First-principles data

## silylated alpha-cristobalite SiO$_{2}$ (101) surface, 2.4 O-SiMe3 and 2.4 OH per square nanometer, etch step (*O)Si(CH3)3 + HCl(g) → *OH + SiCl(CH3)3(g) (HCl breaking the last Si-O back bond), in-plane supercell area: 1.63 nm2
r2SCAN+rVV10 results
ZPVE correction to the activation barrier from the adsorbed state: 0.05 eV
zero-point correction to the apparent activation barrier, measured from the separated reactants: 0.10 eV
ΔZPE of adsorption before reaction: 0.06 eV
change in zero-point energy from the separated reactants to the separated products: 0.07 eV

## Si(100)-(2×1), with one H on each dimer atom, etch step (*Si)2(*SiH)GeF + HF(g) + H2O(g) → (*Si)2GeF2 + *SiH2 + H2O(g) (HF breaking the Ge-Si dimer bond, with H2O as the proton's relay; Ge in place of the reacting Si atom), 1.18 nm² cell
r2SCAN+rVV10 results
ZPVE correction to the activation barrier from the adsorbed state: -0.09 eV
zero-point correction to the apparent activation barrier, measured from the separated reactants: 0.09 eV
ZPE correction to the coadsorption energy of the two reactant molecules before reaction: 0.17 eV
change in zero-point energy from the separated reactants to the separated products: 0.02 eV

## otherwise H-covered Si(001)-2×1, with its top layer of Ge, reaction AsHC(CH3)3* → AsH2* + CH2C(CH3)2(g) (β-hydride elimination; the group's β H atom goes to the As atom that bore the alkyl) at the two atoms of one dimer (Ge-AsHC(CH3)3 and Ge-H), 2.36 nm² cell
r2SCAN+rVV10 results
remark: a structure isn't fully relaxed
ZPE correction to E$_{a}$: -0.16 eV